r²SCAN+rVV10 gives amorphous Si89Y11 oxide (remark: a learned potential made the glass; the cells have voids) an average Born dynamical charge of oxygen of -1.68 e, an average Born dynamical charge of silicon of 3.22 e and an average Born dynamical charge of yttrium of 3.44 e.
r²SCAN+rVV10 gives amorphous Ge26Se69Te5 (remark: a learned potential made the glass) an average Born dynamical charge of germanium of 2.34 e, an average Born dynamical charge of selenium of -0.93 e and an average Born dynamical charge of tellurium of 0.69 e.